CsNaLiSb in P21/m
functional: PBEsol
avg. NN distance at the Na site (14 neighbors): 3.837 angstrom